At the r2SCAN with HSE06's shift level, glassy Ge–Sb–Te–Se (29 at.% Ge, 19 at.% Sb, 23 at.% Te and 29 at.% Se) (remark: a learned potential made the glass; this method failed a lab check: Tauc gap, between like materials) shows a calculated optical gap E_opt from Tauc extrapolation of 0.690 eV.